{"compound": "tetragonal intermetallic BaAuZn2Pb", "space_group": "#107", "system": "constrained to the BaAuZn2Ge lattice", "method": "DFT-PBEsol", "bulk modulus [GPa]": 104}
{"compound": "triclinic InSeO3H", "space_group": "#2", "system": "constrained to the InSeO3F lattice", "method": "DFT-r2SCAN", "theoretical band gap [eV]": 2.97}